| compound | system | functional | shortest nonbonded P···Cl distance between adsorbate P and surface Cl [angstrom] | largest change in P-H bond length on adsorption [angstrom] |
|---|---|---|---|---|
| PH3 adsorbed on an α-cristobalite SiO2(101) slab carrying 4.9 Cl per nm² | molecular adsorbate, areal density 0.61 nm⁻² | r²SCAN+rVV10 | 3.50 | -0.001 |